Q: What does r2SCAN+rVV10 give for K2MnSnTe4 [I-42m]?
A: The size of the spin moment per manganese atom with spin-orbit interaction included is 4.43 μ_B.

Q: What does r2SCAN+U give for KMnPuBr6 [P-31c]?
A: The size of the spin moment per manganese atom with spin-orbit interaction included is 4.58 μ_B and the size of the spin moment per plutonium atom with spin-orbit interaction included is 4.65 μ_B.

Q: What does r2SCAN+U give for Ra3Mn2O8 [R-3m]?
A: The size of the spin moment per manganese atom with spin-orbit interaction included is 1.53 μ_B.

Task: estimate the r2SCAN+rVV10 result for RbPu2Cl5 [I4/mcm].
Answer: size of the spin moment per plutonium atom with spin-orbit interaction included 5.18 μ_B and net spin magnetic moment including spin–orbit interaction 11.71 μB per formula unit

Task: estimate the r²SCAN result for Gd2PtAl4Ge2 [I4/mmm].
Answer: size of the spin moment per gadolinium atom with spin-orbit interaction included 7.12 μ_B

Q: What does r²SCAN give for NiRh3Pt4 [C2/m]?
A: The size of the spin moment per nickel atom with spin-orbit interaction included is 1.11 μ_B, the size of the spin moment per platinum atom with spin-orbit interaction included is 0.19 μ_B and the net spin magnetic moment including spin–orbit interaction is 2.76 μB per formula unit.

Task: estimate the r²SCAN result for Sc4Co3Ir [Pmmm].
Answer: size of the spin moment per cobalt atom with spin-orbit interaction included 1.24 μ_B

Task: estimate the r²SCAN result for ThVB4 [Cmmm].
Answer: size of the spin moment per vanadium atom with spin-orbit interaction included 1.00 μ_B

Task: estimate the r²SCAN result for Rb2Ba2IrO6 [C2/m].
Answer: size of the spin moment per iridium atom with spin-orbit interaction included 1.12 μ_B and size of the spin moment per oxygen atom with spin-orbit interaction included 0.17 μ_B

Task: estimate the r²SCAN result for Ca2CdOsO6 [R3].
Answer: size of the spin moment per osmium atom with spin-orbit interaction included 0.86 μ_B and net spin magnetic moment including spin–orbit interaction 1.91 μB per formula unit

Q: What does r2SCAN+U give for K2NaNpBr6 [P2_1/c]?
A: The size of the spin moment per neptunium atom with spin-orbit interaction included is 3.65 μ_B and the net spin magnetic moment including spin–orbit interaction is 3.88 μB per formula unit.

Q: What does r2SCAN+U give for CuNiAuO4 [Imma]?
A: The size of the spin moment per nickel atom with spin-orbit interaction included is 1.65 μ_B and the net spin magnetic moment including spin–orbit interaction is 1.97 μB per formula unit.

Task: estimate the r²SCAN result for WFe2Ir [I-4m2].
Answer: size of the spin moment per tungsten atom with spin-orbit interaction included 0.45 μ_B and net spin magnetic moment including spin–orbit interaction 4.36 μB per formula unit

Q: What does r2SCAN+U+rVV10 give for NpVI6 [P-31m]?
A: The size of the spin moment per neptunium atom with spin-orbit interaction included is 3.08 μ_B and the size of the spin moment per vanadium atom with spin-orbit interaction included is 2.62 μ_B.

Q: What does r²SCAN give for PdPt3Cu2 [P-3m1]?
A: The size of the spin moment per palladium atom with spin-orbit interaction included is 0.30 μ_B and the net spin magnetic moment including spin–orbit interaction is 0.47 μB per formula unit.

Q: What does r²SCAN give for RhPt3Cu [P2_1/m]?
A: The size of the spin moment per rhodium atom with spin-orbit interaction included is 0.55 μ_B, the size of the spin moment per platinum atom with spin-orbit interaction included is 0.15 μ_B and the net spin magnetic moment including spin–orbit interaction is 1.00 μB per formula unit.

Q: What does r²SCAN give for Ta2FeCoIr2Zn2 [P-4m2]?
A: The size of the spin moment per iron atom with spin-orbit interaction included is 2.09 μ_B and the size of the spin moment per cobalt atom with spin-orbit interaction included is 1.47 μ_B.

Task: estimate the r²SCAN result for Hf3Fe2Pd [P4/mmm].
Answer: size of the spin moment per iron atom with spin-orbit interaction included 1.53 μ_B and net spin magnetic moment including spin–orbit interaction 1.53 μB per formula unit

Q: What does r²SCAN give for MoNiPt14 [P4/mmm]?
A: The size of the spin moment per nickel atom with spin-orbit interaction included is 1.11 μ_B.

Q: What does r²SCAN give for Ti2MnPdSb2 [R3m]?
A: The size of the spin moment per manganese atom with spin-orbit interaction included is 2.56 μ_B.

Task: estimate the r²SCAN result for Na3AgNp3S8 [R-3m].
Answer: size of the spin moment per neptunium atom with spin-orbit interaction included 2.77 μ_B

Task: estimate the r²SCAN result for FeCoPt [I4mm].
Answer: size of the spin moment per iron atom with spin-orbit interaction included 3.16 μ_B, size of the spin moment per cobalt atom with spin-orbit interaction included 2.03 μ_B, size of the spin moment per platinum atom with spin-orbit interaction included 0.41 μ_B and net spin magnetic moment including spin–orbit interaction 5.43 μB per formula unit

Q: What does r²SCAN give for Ce2Hf2O5Se2 [I4/mmm]?
A: The size of the spin moment per cerium atom with spin-orbit interaction included is 0.95 μ_B and the net spin magnetic moment including spin–orbit interaction is 1.98 μB per formula unit.

Task: estimate the r2SCAN+U result for Sr2CuWO6 [I4/mmm].
Answer: size of the spin moment per copper atom with spin-orbit interaction included 0.74 μ_B